At the r2SCAN+rVV10 level, a C atom (in C2H6Al; bonded to 3 H and Al; one of 2 alike) of the adsorbed product of the step O-H* + AlMe3 → O-AlMe2* + CH4 on hydroxylated wurtzite ZnO(10-10) with 3.0 on-top OH, 3.0 μ-OH and 3.0 H2O per square nanometre (adsorbed at a surface density of 0.75 × 10¹⁴ per cm²) (remark: the product may have lower forms) shows a d_min(C–H) of 1.09 Å, a maximum C–H bond length of 1.10 Å, an internuclear distance of the carbon-aluminum bond of 1.96 Å and a vertical distance above the highest heavy atom of the adsorbate-free surface of 2.0 Å.
According to r2SCAN+rVV10, a C atom (in CH2; bonded to 2 H, and to F and Al of the surface) of reacted CH2 (turned into CH2F (with F from the slab, on Al)) on α-Al2O3(0001) after fluorination, with 15.3 F atoms/nm² in bridge sites (adsorbed at a surface density of 0.73 × 10¹⁴ per cm²) (remark: other products may be lower) has a d_min(C–H) of 1.08 Å, a maximum C–H bond length of 1.10 Å, a d(C–F_surf) of 1.40 Å, a d(C–Al_surf) of 2.07 Å and a vertical distance above the highest heavy atom of the adsorbate-free surface of 0.7 Å.
According to r2SCAN+rVV10, a C atom (in C8H26N4Zr; bonded to 3 H and N; one of 8 alike) of reacted Zr(NMe2)4 (turned into C8H26N4Zr (with H2 from the slab, on O)) on (-111) face of monoclinic-phase HfO2 hydroxylated to 2.3 terminal and 2.3 bridging OH nm⁻² with 2.3 coadsorbed H2O nm⁻² (adsorbed at a surface density of 0.76 × 10¹⁴ per cm²) (remark: other products may be lower) has a d_min(C–H) of 1.09 Å, a maximum C–H bond length of 1.10 Å, an internuclear distance of the carbon-nitrogen bond of 1.47 Å and a vertical distance above the highest heavy atom of the adsorbate-free surface of 1.6 Å.
At the r2SCAN+rVV10 level, a C atom (bonded to 3 H and Al; one of 2 alike) of intact adsorbed AlMe2(OiPr) on pristine copper (111) substrate (adsorbed at a surface density of 0.67 × 10¹⁴ per cm²) shows a d_min(C–H) of 1.09 Å, a maximum C–H bond length of 1.10 Å, an internuclear distance of the carbon-aluminum bond of 1.97 Å and a vertical distance above the highest heavy atom of the adsorbate-free surface of 3.1 Å.
According to r2SCAN+rVV10, a C atom (in C2H5N; bonded to 2 H and N, and to Ir of the surface) of the adsorbed product of the step NMe2* → MeN=CH2* + H* (earlier: NMe2 is adsorbed alone) on pristine iridium (111) substrate (adsorbed at a surface density of 0.98 × 10¹⁴ per cm²) (remark: the product may have lower forms) has a d_min(C–H) of 1.09 Å, a maximum C–H bond length of 1.10 Å, an internuclear distance of the carbon-nitrogen bond of 1.46 Å, a d(C–Ir_surf) of 2.08 Å and a vertical distance above the highest heavy atom of the adsorbate-free surface of 2.0 Å.
According to r2SCAN+rVV10, a C atom (in C9H24HfN3; bonded to 2 H, N and C; one of 3 alike) of reacted Hf(NEtMe)4 (split into C9H24HfN3 (on Mo and O) and C3H8N (on Mo)) on (110) surface of molybdenum with a 2×1 superstructure of oxygen in threefold hollows at half-monolayer coverage (adsorbed at a surface density of 0.55 × 10¹⁴ per cm²) (remark: other products may be lower) has a d_min(C–H) of 1.09 Å, a maximum C–H bond length of 1.10 Å, an internuclear distance of the carbon-nitrogen bond of 1.46 Å, a length of the C–C bond of 1.53 Å and a vertical distance above the highest heavy atom of the adsorbate-free surface of 4.5 Å.
At the r2SCAN+rVV10 level, a C atom (in C2H6Al; bonded to 3 H and Al; one of 2 alike) of the adsorbed product of the step O-H* + AlMe3 → O-AlMe2* + CH4 on dried amorphous SiO2 surface with strained, exposed Si and a free OH density of 1.4 nm⁻² (adsorbed at a surface density of 0.69 × 10¹⁴ per cm²) (remark: one small patch, and a learned potential made the glass; the surface is metastable, as it has a lower form; the product may have lower forms) shows a d_min(C–H) of 1.09 Å, a maximum C–H bond length of 1.10 Å, an internuclear distance of the carbon-aluminum bond of 1.95 Å and a vertical distance above the highest heavy atom of the adsorbate-free surface of -0.7 Å.
According to r2SCAN+rVV10, a C atom (in C3H7O; bonded to 3 H and C; C-C 1.53 Å) of reacted iPrOH (split into C3H7O (on Ga) and H (on N)) on clean GaN(10-10) surface (adsorbed at a surface density of 1.01 × 10¹⁴ per cm²) (remark: other products may be lower) has a d_min(C–H) of 1.09 Å, a maximum C–H bond length of 1.11 Å and a vertical distance above the highest heavy atom of the adsorbate-free surface of 2.6 Å.
At the r2SCAN+rVV10 level, a C atom (in C3H8N; bonded to 3 H and N) of reacted Ti(NEtMe)4 (split into C9H24N3Ti (on Si and Ti) and C3H8N (on Ti)) on clean C54 TiSi2(001) surface (adsorbed at a surface density of 0.64 × 10¹⁴ per cm²) (remark: the thin slab distorts; the surface is metastable, as it has a lower form; other products may be lower) shows a d_min(C–H) of 1.09 Å, a maximum C–H bond length of 1.10 Å, an internuclear distance of the carbon-nitrogen bond of 1.45 Å and a vertical distance above the highest heavy atom of the adsorbate-free surface of 2.6 Å.
According to r2SCAN+rVV10, a C atom (in C3H9Si; bonded to 3 H and Si; one of 3 alike) of the adsorbed product of the step SiHMe3 → SiMe3* + H* on pristine cobalt (0001) substrate (adsorbed at a surface density of 1.19 × 10¹⁴ per cm²) (remark: the product may have lower forms) has a d_min(C–H) of 1.09 Å, a maximum C–H bond length of 1.10 Å, an internuclear distance of the carbon-silicon bond of 1.90 Å and a vertical distance above the highest heavy atom of the adsorbate-free surface of 3.0 Å.
At the r2SCAN+rVV10 level, a C atom (bonded to 3 H and N; one of 4 alike) of intact adsorbed Mo(NtBu)2(NMe2)2 on Ru(0001) slab with an ordered (2×2) overlayer of O adatoms in threefold hcp positions (¼ monolayer) (adsorbed at a surface density of 0.57 × 10¹⁴ per cm²) shows a d_min(C–H) of 1.08 Å, a maximum C–H bond length of 1.10 Å, an internuclear distance of the carbon-nitrogen bond of 1.47 Å and a vertical distance above the highest heavy atom of the adsorbate-free surface of 1.8 Å.
According to r2SCAN+rVV10, a C atom (in C6H18HfN3; bonded to 3 H and N; one of 6 alike) of reacted Hf(NMe2)4 (split into C6H18HfN3 (on O and Ti) and C2H6N (on Ti)) on clean rutile TiO2(110) (adsorbed at a surface density of 0.87 × 10¹⁴ per cm²) (remark: other products may be lower) has a d_min(C–H) of 1.08 Å, a maximum C–H bond length of 1.10 Å, an internuclear distance of the carbon-nitrogen bond of 1.47 Å and a vertical distance above the highest heavy atom of the adsorbate-free surface of 1.5 Å.
At the r2SCAN+rVV10 level, a C atom (in C6H18N3Ti; bonded to 3 H and N; one of 6 alike) of the adsorbed product of the step Ge-H* + Ti(NMe2)4 → Ge-Ti(NMe2)3* + HNMe2 on 2×1-reconstructed Ge(100) slab with both atoms of every dimer singly H-terminated (adsorbed at a surface density of 0.78 × 10¹⁴ per cm²) (remark: the product may have lower forms) shows a d_min(C–H) of 1.09 Å, a maximum C–H bond length of 1.10 Å, an internuclear distance of the carbon-nitrogen bond of 1.44 Å and a vertical distance above the highest heavy atom of the adsorbate-free surface of 4.8 Å.
According to r2SCAN+rVV10, a C atom (bonded to 3 H and C; one of 3 alike) of intact adsorbed tBuNH2 on pristine (010) facet of Pnma NiSi (smallest lattice constant b) (adsorbed at a surface density of 0.89 × 10¹⁴ per cm²) (remark: the thin slab distorts; the surface is metastable, as it has a lower form) has a d_min(C–H) of 1.09 Å, a maximum C–H bond length of 1.10 Å, a length of the C–C bond of 1.52 Å and a vertical distance above the highest heavy atom of the adsorbate-free surface of 2.9 Å.
According to r2SCAN+rVV10, a C atom (in C6H17HfN2O; bonded to 3 H and N; one of 2 alike) of the adsorbed product of the step O-Hf(NEtMe)3* + H2O → O-Hf(NEtMe)2(OH)* + HNEtMe (earlier: Hf(NEtMe)4 binds at O-H and loses NEtMe as HNEtMe) on hydroxylated monoclinic ZrO2(-111), with 4.5 bridging OH per nm² (coverage 0.75 per nm²) (remark: the product may have lower forms) has a d_min(C–H) of 1.09 Å, a maximum C–H bond length of 1.10 Å, an internuclear distance of the carbon-nitrogen bond of 1.45 Å and a vertical distance above the highest heavy atom of the adsorbate-free surface of 4.1 Å.
At the r2SCAN+rVV10 level, a C atom (in C4H13N2Si; bonded to 3 H and N; one of 4 alike) of the adsorbed product of the step N-H* + SiH(NMe2)3 → N-SiH(NMe2)2* + HNMe2 on TiN(111) slab capped by a complete layer of NH in place of the next N plane (adsorbed at a surface density of 1.08 × 10¹⁴ per cm²) (remark: an idealized termination; the product may have lower forms) shows a d_min(C–H) of 1.09 Å, a maximum C–H bond length of 1.10 Å, an internuclear distance of the carbon-nitrogen bond of 1.45 Å and a vertical distance above the highest heavy atom of the adsorbate-free surface of 3.2 Å.
At the r2SCAN+rVV10 level, a C atom (in C2H5S; bonded to 2 H, C and S) of reacted EtSH (split into C2H5S (on Y) and H (on O)) on bixbyite (Ia-3) Y2O3 with a hydroxylated (111) face carrying bridging OH at an areal density of 3.1 nm⁻² (adsorbed at a surface density of 0.52 × 10¹⁴ per cm²) (remark: other products may be lower) shows a d_min(C–H) of 1.09 Å, a maximum C–H bond length of 1.10 Å, a length of the C–C bond of 1.52 Å, an internuclear distance of the carbon-sulfur bond of 1.83 Å and a vertical distance above the highest heavy atom of the adsorbate-free surface of 1.8 Å.
According to r2SCAN+rVV10, a C atom (in C4H10N; bonded to 2 H, N and C; one of 2 alike) of reacted Ta(NtBu)(NEt2)3 (split into C12H29N3Ta (on Si) and C4H10N (on Si)) on unpassivated silicon (100) in the p(2×2) tilted-dimer structure (adsorbed at a surface density of 0.42 × 10¹⁴ per cm²) (remark: other products may be lower) has a d_min(C–H) of 1.09 Å, a maximum C–H bond length of 1.10 Å, an internuclear distance of the carbon-nitrogen bond of 1.45 Å, a length of the C–C bond of 1.52 Å and a vertical distance above the highest heavy atom of the adsorbate-free surface of 2.6 Å.